First-principles data

## (2×1)-reconstructed silicon (100) surface with one hydrogen atom bonded to each dimer atom, one impact of a neutral 25 eV Ne atom, normal incidence aimed 1.92 Å from one Si and 0.14 Å from another, these lying 1.2 Å and 2.5 Å below the top respectively, slab at 0 K, at F_max on the projectile
r²SCAN molecular dynamics results
remark: the slab is thin for this impact; one trajectory, not a mean
projectile position along the inward surface normal, with the highest host atom as zero: 1.39 angstrom

## bare Mo(110) surface, one impact of a neutral 75 eV Ar atom, θ = 0° from the surface normal, impact parameter b = 0.87 Å (Mo, top layer) and 0.84 Å (Mo, depth 2.1 Å), T_slab = 0 K, depth = 0 at the topmost host atom, negative above
r²SCAN molecular dynamics results
remark: one trajectory, not a mean
instantaneous depth of the bombarding particle 23.5 fs into the trajectory: -0.45 angstrom
instantaneous depth of the bombarding particle 41 fs into the trajectory: 0.33 angstrom
instantaneous depth of the bombarding particle 99.6 fs into the trajectory: 0.06 angstrom
instantaneous depth of the bombarding particle 159.3 fs into the trajectory: -1.85 angstrom
instantaneous depth of the bombarding particle 197.3 fs into the trajectory: -3.12 angstrom

## bare TiN(100), one impact of a neutral 25 eV H atom, incident along the normal, on a line that passes 1.08 Å from N at the top and 1.12 Å from Ti 0.2 Å below the top, slab at 0 K, depths below the host's highest atom, negative above it
r²SCAN molecular dynamics results
remark: the slab is thin for this impact; one trajectory, not a mean; leaves out the loss to the electrons, which may be larger
instantaneous depth of the bombarding particle 68.5 fs into the trajectory: 3.64 angstrom

## adsorbate-free monoclinic HfO2(-111), one impact of a neutral 50 eV Ar atom, incident at 75° from the normal, on a line that passes 0.52 Å from O at the top and 1.84 Å from Hf 0.9 Å below the top, slab at 0 K, depths below the host's highest atom, negative above it
r²SCAN molecular dynamics results
remark: one trajectory, not a mean
instantaneous depth of the bombarding particle 25.9 fs into the trajectory: -1.92 angstrom
instantaneous depth of the bombarding particle 30.1 fs into the trajectory: -1.75 angstrom
instantaneous depth of the bombarding particle 46.9 fs into the trajectory: -1.13 angstrom
instantaneous depth of the bombarding particle 57.9 fs into the trajectory: -0.90 angstrom
instantaneous depth of the bombarding particle 61.3 fs into the trajectory: -0.93 angstrom
instantaneous depth of the bombarding particle 86.9 fs into the trajectory: -1.91 angstrom

## initially bare Cu(111), after adding 9.1 Cl per nm², one impact of a neutral 15 eV Ar atom, incident along the normal, aimed at a point 0.1 Å from the highest atom, which is Cl, on a line that passes 0.11 Å from Cl 1.6 Å above the top and 1.10 Å from Cu 0.4 Å below the top, slab at 0 K, depths below the host's highest atom, negative above it
r²SCAN molecular dynamics results
remark: one trajectory, not a mean
instantaneous depth of the bombarding particle 1.3 fs into the trajectory: -5.26 angstrom
instantaneous depth of the bombarding particle 8.9 fs into the trajectory: -4.61 angstrom
instantaneous depth of the bombarding particle 16.7 fs into the trajectory: -3.96 angstrom
instantaneous depth of the bombarding particle 25.1 fs into the trajectory: -3.33 angstrom
instantaneous depth of the bombarding particle 29.5 fs into the trajectory: -3.09 angstrom
instantaneous depth of the bombarding particle 58.3 fs into the trajectory: -3.00 angstrom

## amorphous SiO2 with 1.4 free OH per nm², one impact of a neutral 5 eV F atom, incident along the normal, aimed at a point 0.1 Å from the highest Si atom, on a line that passes 1.28 Å from O at the top and 1.96 Å from H 0.1 Å above the top, slab at 0 K, depths below the host's highest atom, negative above it
r²SCAN molecular dynamics results
remark: one trajectory, not a mean; a learned potential made the glass
instantaneous depth of the bombarding particle 1.3 fs into the trajectory: -2.56 angstrom
instantaneous depth of the bombarding particle 9.9 fs into the trajectory: -1.93 angstrom
instantaneous depth of the bombarding particle 18.5 fs into the trajectory: -1.30 angstrom
instantaneous depth of the bombarding particle 28 fs into the trajectory: -0.70 angstrom
instantaneous depth of the bombarding particle 34 fs into the trajectory: -0.47 angstrom
instantaneous depth of the bombarding particle 47.5 fs into the trajectory: -0.63 angstrom

## β-Si3N4(0001) with 6.0 NH2 and 6.0 NH per nm², after 4.0 exchanges per nm² of NH2 for F, one impact of a neutral 50 eV Ar atom, incident along the normal, on a line that passes 1.43 Å from F 0.2 Å below the top and 1.64 Å from H 0.8 Å below the top, slab at 0 K, depths below the host's highest atom, negative above it
r²SCAN molecular dynamics results
remark: one trajectory, not a mean
instantaneous depth of the bombarding particle 33.7 fs into the trajectory: 0.99 angstrom
instantaneous depth of the bombarding particle 74.9 fs into the trajectory: 1.94 angstrom
instantaneous depth of the bombarding particle 164.5 fs into the trajectory: 2.83 angstrom
instantaneous depth of the bombarding particle 238.1 fs into the trajectory: 2.22 angstrom
instantaneous depth of the bombarding particle 312.4 fs into the trajectory: 0.61 angstrom